First-principles data

Sb2SeTe2, sheet, +1% uniaxial strain along a shortest lattice vector by PBEsol -> electron affinity 4.4 eV